- rhombohedral La2NiMnO6 (space group R-3): HSE06 hybrid DFT coupling between nearest neighbours by HSE06 (positive if antiferromagnetic) -12.4 meV